Computed values

crystal  system  theory  remark  initial-state Ga 1s core-level binding energy shift relative to the Ga average in the defect-free film [eV]  initial-state ΔBE(Ga 1s) vs. the same atom without the defect [eV]
amorphous Ga-Zn-O with Ga:Zn = 5:1  Ga atom (bonded to 4 O; 2.92 Å from the defect) at interstitial H (charge -1; as H on metal; nearest metals Ga at 1.6 Å, Ga at 2.3 Å, Ga at 2.8 Å, Ga at 2.9 Å and Zn at 3.0 Å)  r2SCAN meta-GGA  not checked against measurements; a learned potential made the glass; usually not the lowest form at this charge; without the cell's charged background, about 0.2 eV higher per unit of positive charge; with the core hole its sign may differ  -0.01  -0.15
am-InGaZnO<sub>4</sub>  Ga atom (bonded to 4 O; 3.19 Å from the defect) at an O vacancy holding one H (charge -1; as H on metal; the missing O was bonded to 2 Ga and 1 Zn; nearest metals Ga at 1.5 Å, Ga at 1.5 Å, Zn at 2.0 Å, Zn at 3.8 Å and In at 3.8 Å)  r2SCAN meta-GGA  not checked against measurements; a learned potential made the glass; metals trap two of the electrons, and in HSE06 such forms are almost never as stable as charge +1; without the cell's charged background, about 0.2 eV higher per unit of positive charge; with the core hole its sign may differ  -0.08  0.03
amorphous Ga-Zn oxide (Ga:Zn = 2:1)  Ga atom (bonded to 5 O; to 4 O without the defect; 3.81 Å from the defect) at an O vacancy (charge 0; the missing O was bonded to 3 Ga; nearest metals Ga at 1.4 Å, Ga at 1.9 Å, Ga at 2.7 Å, Zn at 3.2 Å and Ga at 3.5 Å)  r2SCAN meta-GGA  not checked against measurements; a learned potential made the glass; with the core hole its sign may differ  -0.10  -0.42
amorphous In-Ga-O with In:Ga = 1:5  Ga atom (bonded to 5 O; 2.58 Å from the defect) at interstitial H (charge -1; as a hydroxyl; nearest metals Ga at 2.6 Å, Ga at 2.6 Å, Ga at 2.7 Å, Ga at 2.8 Å and Ga at 3.0 Å)  r2SCAN meta-GGA  not checked against measurements; a learned potential made the glass; metals trap two of the electrons, and in HSE06 such forms are almost never as stable as charge +1; includes a lasting rearrangement of the glass; without the cell's charged background, about 0.2 eV higher per unit of positive charge; with the core hole its sign may differ  -0.12  0.39